{"formula": "Ba2CuAgGe6", "sg": "Amm2", "xc": "vdW-DF-cx", "remark": "doubtful: it includes the strain energy of another functional's geometry", "enthalpy of mixing ΔH_mix from the I4mm end members BaCuGe3 and BaAgGe3 [meV/atom]": -1.616}